DFT results

| formula | space group | system | functional | remark | A_iso(¹¹⁵In) [MHz] | axial hyperfine parameter b for indium-115 (with A∥ = a + 2b) [MHz] |
|---|---|---|---|---|---|---|
| ferroelectric orthorhombic HfO2 | - | substitutional In impurity at the Hf site (In_Hf), charge 0, spin 1/2, about C1 symmetry, nucleus: In with 7 O at 2.07 to 2.47 Å, part of the defect, 2.47 Å from the atom with the most spin | DD-PBE0 on HSE06 geometries | a lower, rearranged state exists; the electron may be partly the host's own; the isotropic part lacks core polarization | -97.4 | 2.45 |
| GaInO4Zn | P2/m | oxygen divacancy (V_O–V_O), Ga and Zn ordered in rows, charge +1, spin 1/2, on the O site with 3 In and 1 Zn at a mean 2.12 Å and the O site with 3 In and 1 Zn at a mean 2.12 Å, about C2h symmetry, nucleus: In with 5 O at 2.12 to 2.20 Å, with the most spin, mean of 2 alike | DD-PBE0 on HSE06 geometries | this charge is never the stable one; the isotropic part lacks core polarization | 1126 | 32.3 |
| bixbyite In2O3 | - | substitutional Ir impurity at the In site (Ir_In), charge +1, spin 1/2, on the In site with 6 O at a mean 2.18 Å, about Ci symmetry, nucleus: In with 6 O at 2.11 to 2.22 Å, 3.83 Å from the atom with the most spin, mean of 4 alike | DD-PBE0 on HSE06 geometries | the isotropic part lacks core polarization | 9.33 | 1.14 |
| zinc-blende InP | F-43m | In antisite on the P site (In_P), charge -1, spin 1/2, about Cs symmetry, nucleus: In with 3 P at 2.54 to 2.56 Å and 1 In at 2.79 Å, 2.79 Å from the atom with the most spin | DD-PBE0 on HSE06 geometries | the isotropic part lacks core polarization | 911 | 101 |